Calculated properties

Crystal  Space group  System  Functional  Remark  Top optical phonon [cm⁻¹]
trigonal Ge3Si  P3m1  -1.5% uniaxial strain along [0001], other dimensions held  PET-MAD-S 1.6 (machine-learned potential)  without LO-TO splitting  402
rhombohedral LuRbSe2  R-3m  -1.5% uniaxial strain along [0001]  GGA-PBEsol  without LO-TO splitting  168